Calculated properties

Task: estimate the DFT (r2SCAN) result for Sn2ZnO3 (Pmmn).
Answer: calculated largest eigenvalue gap in the neighborhood of the Fermi level 1.073 eV and calculated E_gap (HOMO-LUMO) 1.073 eV